Compound  Space group  Functional  Result
cubic CsClO4  -  DFT (r2SCAN)  elastic constant (C11) 29.5 GPa; elastic constant (C12) 5.6 GPa; elastic constant (C44) 5.0 GPa
MgIrPt2  Cmmm  DFT (r2SCAN)  mean Bader basin volume (Mg) 5.0 Å³; mean Bader basin volume (Ir) 16.5 Å³; mean Bader basin volume (Pt) 19.0 Å³
Cs3(BH4)(B12H12)  P23  r2SCAN with spin–orbit coupling  valence spin splitting 0.00 meV; conduction spin splitting 0.00 meV
Li8CdGa2  R-3m  DFT (r2SCAN)  field gradient Vzz (Ga) -1.49 ×10²¹ V/m²; field gradient's asymmetry (Ga) 0.00; quadrupole coupling size (Ga) 6.18 MHz; highest NQR line (Ga) 3.09 MHz